Computed values

HLE17 gives MnNbO6Sr2 (Fm-3m) a DOS near E_F (about ±0.2 eV) of 0.157 states/eV per atom, a spin polarization P close to the Fermi level of 100 % and a maximum atom-resolved spin moment of 3.893 Bohr magnetons. TPSS gives F6NiRu (P312) a DOS near E_F (about ±0.2 eV) of 0.617 states/eV per atom, a spin polarization P close to the Fermi level of -100 % and a maximum atom-resolved spin moment of 1.715 Bohr magnetons. PBEsol predicts that CoCuRu (Pmm2) has a DOS near E_F (about ±0.2 eV) of 1.176 states/eV per atom, a spin polarization P close to the Fermi level of -38.22 % and a maximum atom-resolved spin moment of 1.536 Bohr magnetons. r²SCAN predicts that MnAlO3 (R-3) (remark: not the ground state) has a DOS near E_F (about ±0.2 eV) of 0.556 states/eV per atom, a spin polarization P close to the Fermi level of 100 % and a maximum atom-resolved spin moment of 3.803 Bohr magnetons. MS-B86bl gives Al5Rh4Ti (P4/mmm) (-2.25% equibiaxial strain in (001)) a DOS near E_F (about ±0.2 eV) of 0.281 states/eV per atom, a strain energy of 11.38 meV/atom and an average in-plane stress (σ_xx + σ_yy)/2 (tensile > 0) of -5.970 GPa. LAK gives La2Pt3Sn4Zn (P-4m2) (+3% equibiaxial strain in (001)) a DOS near E_F (about ±0.2 eV) of 0.414 states/eV per atom. AM05 predicts that niobium dioxide (I4_1/amd) ((001)-plane biaxial strain: +3%, cell clamped out of plane) has a DOS near E_F (about ±0.2 eV) of 0.337 states/eV per atom. r²SCAN predicts that Ni4PdTi (F-43m) (uniaxially strained by +2.4% along [001]) has a DOS near E_F (about ±0.2 eV) of 0.971 states/eV per atom, a strain energy of 4.808 meV/atom and a stress along the uniaxial loading direction (positive for tension) of 5.528 GPa.